First-principles data

GaSbAl4N2P4 (Cm, No. 8) was studied in DFT (LDA), where its reciprocal of the direction-averaged inverse hole effective mass equals 0.811 mₑ.